DFT results

At the r²SCAN+rVV10 level, HfO₂ in the tetragonal P42/nmc structure with Ba replacing 6.25% of the cations, charge-balanced by vacancies on 3.12% of the O sites (in-plane lattice fixed to the polar phase's (111) plane at +2% biaxial strain, most stable orientation of this phase, one Hf₃₀Ba₂O₆₂ special quasirandom structure) (remark: this method missed its lab check; the tetragonal cell is distorted, and is tetragonal only on average) shows a tr(ε^S)/3 (static, relative) of 27.8, an out-of-plane static dielectric constant (constant strain, fourfold axis ~55° from the surface normal) of 23.9, a lowest eigenvalue of the clamped static dielectric tensor of 21.8, an intermediate principal static dielectric constant at constant strain of 28.6 and a largest principal static ε_r at constant strain of 33.0. At the DFT (r2SCAN) level, the P21/c monoclinic phase of ZrO₂ with Sc dopants on 12.5% of cation sites and W co-dopants on 6.25% (zero external stress, random alloy modelled by one Zr₂₆Sc₄W₂O₆₄ SQS) shows a tr(ε^S)/3 (static, relative) of 21.1, a lowest eigenvalue of the clamped static dielectric tensor of 16.9, an intermediate principal static dielectric constant at constant strain of 22.0 and a largest principal static ε_r at constant strain of 24.3. According to DFT (r2SCAN), tetragonal P42/nmc HfO₂ with Al and P substituting 3.12% and 3.12% of the cations, respectively (zero external stress, random alloy modelled by one Hf₃₀AlPO₆₄ SQS) (remark: the same calculation in r2SCAN+rVV10 missed its lab check; the tetragonal cell is distorted, and is tetragonal only on average) has a tr(ε^S)/3 (static, relative) of 37.8, a lowest eigenvalue of the clamped static dielectric tensor of 20.9, an intermediate principal static dielectric constant at constant strain of 43.5 and a largest principal static ε_r at constant strain of 48.9. According to DFT (PBEsol), a (111) superlattice of rock-salt MgO and ZnO (1 and 1 cation planes in turn, stress-free, space group R-3m, pseudocubic axes a ≤ b ≤ c, single domain at 0 K and fixed strain) (remark: not checked against measurements; r2SCAN+rVV10 misses the rise in permittivity seen in real (Be,Mg)O films) has an isotropic average of the static dielectric tensor of 16.5, a cross-plane static dielectric constant κ of 14.7, an ε_a(0) of 16.5, a b-axis static k value of 16.5 and an ε_c(0) of 16.5. According to hybrid DFT (HSE06), polar orthorhombic (Pca21) HfO2 with Sr on 3.12% of the cation sites and W on 3.12% of the cation sites (stress-free, one quasi-random Hf30SrWO64 cell) has a tr(ε^S)/3 (static, relative) of 22.3, a static dielectric constant along the long a axis at fixed strain of 19.3, an ε_b at fixed strain (static) of 24.2 and a static dielectric tensor component ε_33 at fixed strain, with 3 along the polar axis c of 23.5. At the r²SCAN+rVV10 with PBEsol's Born charges and ε∞ level, rock-salt MgO with 1 Nb for Mg and 3 Li for Mg in 16 formula units (lowest arrangement found, stress-free, space group Fmm2, pseudocubic axes a ≤ b ≤ c, single domain at 0 K and fixed strain) (remark: this method missed its lab check; r2SCAN+rVV10 misses the rise in permittivity seen in real (Be,Mg)O films) shows an isotropic average of the static dielectric tensor of 13.0, an ε_a(0) of 12.9, a b-axis static k value of 13.1 and an ε_c(0) of 13.1. According to r²SCAN+rVV10, monoclinic P21/c ZrO₂ with 12.5% cation-site Y doping and 3.12% of O sites vacant for charge compensation (in-plane lattice fixed to the polar phase's (001) plane at -2% biaxial strain, most stable orientation of this phase, one Zr₂₈Y₄O₆₂ special quasirandom structure) (remark: not checked against measurements) has a tr(ε^S)/3 (static, relative) of 18.5, an out-of-plane static permittivity at fixed strain, long axis along the film normal and twofold axis in plane of 16.4, a mean optical dielectric constant of 4.73, a lowest eigenvalue of the clamped static dielectric tensor of 16.2, an intermediate principal static dielectric constant at constant strain of 19.1 and a largest principal static ε_r at constant strain of 20.1. At the DFT (LDA) level, rutile TiO2 with 1 In for Ti and 1 Cl for O in 16 formula units (lowest arrangement found, stress-free, space group Cm, the ideal rutile cell's axes a ≤ b, single domain at 0 K and fixed strain) (remark: the same calculation in r2SCAN+rVV10 missed its lab check; the rutile cell can't hold a distortion that may lower it; a very soft mode makes the permittivity uncertain along one axis; the cell is polar, so this may be a frozen ferroelectric's response; undoped rutile TiO2 comes out much too soft) shows an isotropic average of the static dielectric tensor of 186, an ε_a(0) of 84.1, a b-axis static k value of 84.3 and an ε_c(0) of 388.